Computed values

As measured, CdIn2Se4 (β) has a smallest direct gap of 1.49 eV (300 K, absorption). CdIn$_2$Se$_4$ (Aem2) was studied in HSE06@PBE, where its calculated minimum vertical band gap equals 1.494 eV.